DFT results

We ran PBEsol on HSE06 geometries on a La–F defect pair (La_Zr–F_O) in Hf1 O4 Zr1 (Pc, No. 7) (polar orthorhombic phase, Hf and Zr in alternate (001) planes, charge -1, spin 1/2, on the O site with 1 Hf and 2 Zr at a mean 2.11 Å, about C1 symmetry, nucleus: La with 7 O at 2.21 to 2.91 Å and 1 F at 2.45 Å, part of the defect, 4.02 Å from the atom with the most spin) (remark: this charge is never the stable one) and found that its net spin on the atom (in its Voronoi cell) is 0.002 electrons.

We ran PBEsol on HSE06 geometries on a F–Nb defect pair (F_i–Nb_Zr) in monoclinic ZrO2 (P2_1/c, No. 14) (charge -2, spin 1, about C1 symmetry, nucleus: Nb with 7 O at 2.07 to 2.35 Å, part of the defect and with the most spin) and found that its net spin on the atom (in its Voronoi cell) is 1.238 electrons.

When Mg on Si's site next to vanadium (V, which isn't a vacancy) on Si's site in 4H-SiC (P63mc) (4H polytype, charge 0, spin 1/2, on the hexagonal site of Si and the quasi-cubic site of Si, about C1 symmetry, nucleus: Si with 4 C at 1.85 to 1.89 Å, 1.85 Å from the atom with the most spin, the lower in isotropic coupling's size of 2 such) is calculated with hybrid DFT (HSE06), the net spin on the atom (in its Voronoi cell) is 0.001 electrons, the net s spin on the atom (in its PAW sphere) is -0.003 electrons, the net p spin on the atom (in its PAW sphere) is -0.006 electrons and the net d spin on the atom (in its PAW sphere) is 0.008 electrons.

We ran hybrid DFT (HSE06) on S on O's site next to Ta on Hf's site in monoclinic HfO2 (P21/c) (charge -1, spin 1, on the O site with 3 Hf at a mean 2.08 Å, about C1 symmetry, nucleus: Hf with 6 O at 2.03 to 2.26 Å and 1 S at 2.53 Å, 3.49 Å from the atom with the most spin) and found that its net spin on the atom (in its Voronoi cell) is 0.014 electrons, its net s spin on the atom (in its PAW sphere) is 0.001 electrons and its net d spin on the atom (in its PAW sphere) is 0.010 electrons.

When a Sn–S defect pair (Sn_Si–S_Si) in c-Si (charge +1, spin 1/2, about C3v symmetry, nucleus: Si with 4 Si at 2.35 to 2.36 Å, 3.86 Å from the atom with the most spin, mean of 3 alike) is calculated with hybrid DFT (HSE06) (remark: probably depends on the cell's size), the net spin on the atom (in its Voronoi cell) is 0.007 electrons, the net s spin on the atom (in its PAW sphere) is 0.001 electrons and the net p spin on the atom (in its PAW sphere) is 0.001 electrons.